Computed values

ordered MnAl1.5Ga1.5 (space group C222)
functional: DFT-PBEsol
average volume per atom: 13.7 A^3/atom

ordered Hg0.75Zn0.25S (space group Amm2)
functional: MACE-MPA-0 (machine-learned potential)
average volume per atom: 25.2 A^3/atom

ErAgTe2 (space group P-421m), at 4 GPa
functional: DFT-r2SCAN
average volume per atom: 27.2 A^3/atom

Y3IrAl3SnGe (space group P-6), +0.75% uniaxial strain along [11-20]
functional: MACE-MPA-0 (machine-learned potential)
average volume per atom: 21.1 A^3/atom